Computed values

alpha-quartz O2Si, H_i-H_i complex, charge 0, C2 symmetry, local vibrational mode: the only one, mainly a stretch of H-H by DFT-r2SCAN => isotope shift of the harmonic wavenumber (D in place of H at both of the defect's H) -1320.8 cm-1, harmonic H/D wavenumber ratio (D in place of H at both of the defect's H) 1.414
monoclinic HfO2 [P21/c], interstitial O next to interstitial O, charge +1, at a 3-fold site of O, C1 symmetry, local vibrational mode: the highest of 2 by DFT-r2SCAN (remark: its lab check passed, but had no case like this) => isotope shift of the harmonic wavenumber (¹⁸O in place of ¹⁶O at both of the defect's O) -23.7 cm-1
c-Si, Sb_Si-N_i complex, charge 0, Cs symmetry, local vibrational mode: the 3rd highest of 3, mostly of atoms other than the defect's N by DFT-r2SCAN => isotope shift of the harmonic wavenumber (¹⁵N in place of ¹⁴N at the defect's N) -1.8 cm-1, isotope shift of the harmonic wavenumber (³⁰Si in place of ²⁸Si at a Si 1.79 Å from the defect's N) -9.5 cm-1
4H-CSi, N_i-N_i complex, 4H polytype, charge 0, C1 symmetry, local vibrational mode: the 5th highest of 5 found about its light atoms, in a phonon gap by DFT-r2SCAN (remark: its lab check passed, but had no case like this) => isotope shift of the harmonic wavenumber (¹⁵N in place of ¹⁴N at both of the defect's N) -3.0 cm-1
beta-N4Si3, C_i, charge +4, Cs symmetry, local vibrational mode: the 2nd highest of 2 by DFT-r2SCAN => isotope shift of the harmonic wavenumber (¹³C in place of ¹²C at the defect's C) -37.2 cm-1